DFT results

PBEsol ΔSCF on r²SCAN+rVV10 geometries run on hydroxylated monoclinic ZrO2(-111), with 4.5 bridging OH per nm², surface O atom (bonded to Zr, and to Zr of the adsorbate; 0.6 Å above the adsorbate-free surface's top heavy atom; one of 2 alike) beside the adsorbed product of the step O-H* + (O)2Zr(NMe2)2* → (O)3Zr(NMe2)* + HNMe2 (earlier: Zr(NMe2)4 binds at O-H and loses NMe2 as HNMe2, then the grafted group loses NMe2 as HNMe2 to another O-H), coverage 0.75 per nm² (remark: its lab check passed, but had no case like this; the product may have lower forms) finished: O 1s binding energy (referenced to the vacuum level of the adsorbate-free surface, calibrated to one measured line) = 534.00 eV, O 1s CLS relative to the substrate component = -0.83 eV
PBEsol ΔSCF on r²SCAN+rVV10 geometries run on bare, unpassivated (001) surface of the monoclinic polymorph of HfO2, surface O atom (bonded to 2 Hf, and to B of the adsorbate; level with the adsorbate-free surface's top heavy atom) beside intact adsorbed BF3, adsorbate coverage of 0.95 per nm² (remark: its lab check passed, but had no case like this; the surface is metastable, as it has a lower form; partly dissociated, with a bond stretched by over 18%; at best metastable, as a reacted form is lower; a bond of the surface opens) finished: O 1s binding energy (referenced to the vacuum level of the adsorbate-free surface, calibrated to one measured line) = 537.18 eV, O 1s CLS relative to the substrate component = 1.00 eV
HSE06 ΔSCF on r²SCAN+rVV10 geometries run on (101) face of alpha-cristobalite SiO2 carrying 4.9 hydroxyls per square nanometre as single silanols, O atom (in C9H21O3Ti; bonded to C and Ti; one of 3 alike) of the adsorbed product of the step O-SiMe3* + Ti(OiPr)4 → O-Ti(OiPr)3* + SiMe3(OiPr) (earlier: SiMe3(NMe2) binds at O-H and loses NMe2 as HNMe2), adsorbate coverage of 0.61 per nm² (remark: its lab check passed, but had no case like this; the product may have lower forms) finished: O 1s binding energy (referenced to the vacuum level of the adsorbate-free surface, calibrated to one measured line) = 537.11 eV, O 1s CLS relative to the substrate component = -0.84 eV